Simulation summary

compound  system  method  remark  formation energy at the most stable site (charge -1, as a hydroxyl beside two trapped electrons) [eV]
interstitial H in a-InGaZnO4 cooled at a rate of 270 K ps⁻¹  simulation cell of 168 atoms, sample ID 8, Fermi level at the conduction band bottom, energies vs. ½H2  DD-PBE0  a learned potential made the glass; not checked against measurements; includes a lasting rearrangement of the glass  -0.73